{"compound": "LiInSe2", "space_group": "I41/amd, No. 141", "method": "DFT-LDA", "remark": "doubtful: it includes the strain energy of another functional's geometry", "heat of formation [eV/atom]": -0.78}
{"compound": "rhombohedral β-CuCNS", "method": "WC", "heat of formation [eV/atom]": 0.20}
{"compound": "ScRuGa", "space_group": "Cmcm, No. 63", "method": "GGA-PBEsol", "longitudinal acoustic velocity (polycrystalline average) [km s⁻¹]": 4.830, "shear sound speed (polycrystalline) [km s⁻¹]": 2.733, "Debye characteristic temperature from elastic data [K]": 356.8}
{"compound": "rhombohedral CdSnO3", "method": "GGA-PBEsol", "volume per atom [Å³/atom]": 13.1}
{"compound": "Ta5VSn6", "space_group": "C2/m, No. 12", "method": "GGA-PBEsol", "bulk modulus B_0 [GPa]": 130}
{"compound": "W2PtRu", "space_group": "Amm2, No. 38", "method": "GGA-PBEsol", "Debye characteristic temperature from elastic data [K]": 364.6}
{"compound": "MoPt2Au2", "space_group": "P-3m1, No. 164", "method": "HISS", "volume per atom [Å³/atom]": 16.0}
{"compound": "Na2CsNbO4", "space_group": "I-42m, No. 121", "system": "-1% isotropic strain within the (001) plane", "method": "r²SCAN", "remark": "without LO-TO splitting", "highest-frequency Γ mode without LO–TO splitting [cm^-1]": 812}
{"compound": "RbTlS", "space_group": "P3m1, No. 156", "method": "r2SCAN+D3(BJ)", "volume per atom [Å³/atom]": 33.5}
{"compound": "SrMg4", "space_group": "I4/m", "method": "SevenNet-l3i5 (machine-learned potential)", "lowest ω_opt(Γ) (< 0 if imaginary) [cm^-1]": 72.14}
{"compound": "WFe2Ni", "space_group": "P4/mmm, No. 123", "method": "WC", "electronic density of states near the Fermi level (within about 0.2 eV) [states/eV per atom]": 0.712, "mean Fermi velocity ⟨v_F⟩ [10⁵ m/s]": 2.892, "near-E_F spin polarization [%]": -51.46, "maximum local spin moment [μ_B]": 1.127}
{"compound": "CeFeGe3", "space_group": "I4mm, No. 107", "system": "pressurized to 7.5 GPa", "method": "r²SCAN", "cell length a [Å]": 4.179, "unit cell dimension c [Å]": 9.680, "crystal density [g/cm³]": 8.131, "average nearest-neighbour interatomic distance [Å]": 2.396, "shortest Fe–X distance (X in the first shell) [Å]": 2.206, "longest Fe bond length in the first coordination shell [Å]": 2.278, "expt.": "CeFeGe3 (BaNiSn3 type, I4mm) at ambient pressure: a = 4.337 Å"}
{"compound": "LaRu2", "space_group": "Fd-3m, No. 227", "system": "in the LaCo2 lattice", "method": "HSE", "lowest ω_opt(Γ) (< 0 if imaginary) [cm^-1]": -45.44}
{"compound": "Rb2Pd3Se4", "space_group": "Fmmm, No. 69", "method": "HSE", "heat of formation [eV/atom]": -0.90}
{"compound": "In4BPSb4", "space_group": "R3m, No. 160", "method": "r²SCAN", "volume per atom [Å³/atom]": 30.6}
{"compound": "TaAsO5", "space_group": "P4/nmm, No. 129", "method": "GGA-PBEsol", "lowest ω_opt(Γ) (< 0 if imaginary) [cm^-1]": -62.75, "average electronic part of the relative permittivity": 4.412, "directionally averaged long-wavelength refractive index": 2.101, "optical birefringence (extraordinary minus ordinary)": 0.063}
{"compound": "YHfB4", "space_group": "P6/mmm", "system": "1 + 1 superlattice", "method": "r²SCAN", "crystal density [g/cm³]": 7.876, "average nearest-neighbour interatomic distance [Å]": 2.103, "cell length a [Å]": 3.200, "unit cell dimension c [Å]": 7.387, "Y–neighbour distance averaged over the 12 closest atoms [Å]": 2.710, "Hf–neighbour distance averaged over the 12 closest atoms [Å]": 2.518}
{"compound": "Ca2SF2", "space_group": "P-3m1, No. 164", "system": "under +3% shear between [0001] and [1-100]", "method": "AM05", "lowest ω_opt(Γ) (< 0 if imaginary) [cm^-1]": 150.9}
{"compound": "CuNi2Co3", "space_group": "P4/mmm, No. 123", "method": "GGA-PBEsol", "heat of formation [eV/atom]": 0.06}
{"compound": "ZnC4H4Se3S", "space_group": "P1, No. 1", "method": "GGA-PBEsol", "bulk modulus B_0 [GPa]": 16}
{"compound": "Sr2RuCdO6", "space_group": "C2/m", "method": "HSE", "heat of formation [eV/atom]": -1.73}
{"compound": "HfTi5N6", "space_group": "P-6m2, No. 187", "method": "GGA-PBEsol", "electronic density of states near the Fermi level (within about 0.4 eV) [states/eV per atom]": 0.357, "VRH shear modulus G [GPa]": 153.5, "polycrystalline Young's modulus (Hill) [GPa]": 391.1, "C11 [GPa]": 558.2, "C12 [GPa]": 159.9, "C13 [GPa]": 132.0}
{"compound": "C49 HfGe2", "system": "-4.5% isotropic strain within the (010) plane", "method": "r²SCAN", "electronic density of states near the Fermi level (within about 0.2 eV) [states/eV per atom]": 0.280, "elastic strain energy [meV/atom]": 62.36, "mean in-plane stress (negative in compression) [GPa]": -13.46}
{"compound": "Li2CuPS4", "space_group": "I-4", "method": "GGA-PBEsol", "heat of formation [eV/atom]": -0.76}